* VNb$_{8}$ (space group I4/mmm, no. 139), W$_{Nb}$ center (14-fold site), 4.17% W doping: r²SCAN electronic DOS in a window of about ±0.4 eV centered on the Fermi energy 1.343 states/eV per atom